Simulation summary

* freestanding (111)-oriented cubic fluorite CeO₂ (Fm-3m) film 5 cation layers thick, with 3 H2O taken up on each face per 51 Å² cell: one-shot HSE06 on r²SCAN+rVV10 orbitals and geometries (remark: this method missed its lab check; sensitive to the arrangement of H; the k-mesh can miss a band edge) ionisation potential from the bulk valence band maximum at the higher-vacuum-level face 7.16 eV, depth of the bulk valence band maximum below the lower of the two surface vacuum levels 6.74 eV